formula, symmetry, system, method, substitution energy [eV]
In7Te10 (indium telluride), R32, "Fe_In (site 1 of 3), 1 in 14", r2SCAN+rVV10, 1.8